{"compound": "K2S2SbScTe2", "space_group": "P2/m", "method": "DFT (LDA)", "remark": "doubtful: it includes the strain energy of another functional's geometry", "mixing enthalpy with respect to P2/m K2ScSbTe4 and P2/m K2ScSbS4 [meV/atom]": 92.55}